With PET-OMat-S (machine-learned potential), we obtain for tetragonal Cr-Al compound Cr3Al4 (space group I4/mmm, no. 139) a c44 of 126.5 GPa, a ν_VRH of 0.252, a polycrystalline P-wave velocity of 7.347 km s⁻¹, a transverse elastic wave velocity in the polycrystal of 4.229 km s⁻¹ and a Debye temperature from elastic wave velocities of 586.1 K. Calculations on orthorhombic In2Al2GaP4As (space group Imm2, no. 44) with PBEsol yield a formation energy per atom of -0.4 eV per atom. Calculations on monoclinic magnesium cobalt copper oxide Mg2Co3CuO6 (space group Pm, no. 6) with PET-OMat-S (machine-learned potential) (remark: not the ground state) yield a volume per atom of 10 Å³ per atom. Calculations on Ti substituting for Zr (site 2 of 2) in SrHfZr2N4 (space group R3m) (1 in 8) with PBEsol+DMFT yield a long-time d-shell moment in the paramagnet (maximum over sites) of 0.072 μB and a largest instantaneous d-shell moment m_inst of 1.335 μB.